1. ZrC(100) on a HfC(100) substrate: r²SCAN+rVV10 ideal work of separation 4.12 J/m², shortest nearest-neighbour distance across the interface 2.33 Å, contact potential across the interface -0.170 eV
2. Fm-3m Ag(100) on C2/c MgGeO3(110): r²SCAN+rVV10 (remark: this method failed a lab check: work of separation) ideal work of separation 0.654 J/m²
3. BaZrO3(100) on an AlP(110) substrate: r²SCAN+rVV10 ideal work of separation 1.03 J/m², shortest nearest-neighbour distance across the interface 1.75 Å, interface dipole -1.93 eV
4. SmRh(100) on a PdS2(001) substrate: r²SCAN+rVV10 (remark: this method failed a lab check: work of separation) ideal work of separation 2.01 J/m²
5. hexagonal Co(0001) on a ZrS3(001) substrate: r²SCAN+rVV10 (remark: this method failed a lab check: work of separation) ideal work of separation 1.57 J/m²
6. Cu3TaTe4(110) on a MoSe2(0001) substrate: r²SCAN+rVV10 ideal work of separation 0.288 J/m², shortest nearest-neighbour distance across the interface 2.41 Å, interface dipole 0.260 eV
7. RbAgO(110) on a BaS3(100) substrate: r²SCAN+rVV10 ideal work of separation 0.271 J/m², shortest nearest-neighbour distance across the interface 3.31 Å, interface dipole -0.785 eV
8. LaRh2(110) on a SrHg(110) substrate: r²SCAN+rVV10 ideal work of separation 2.26 J/m², shortest nearest-neighbour distance across the interface 2.66 Å, contact potential across the interface 1.05 eV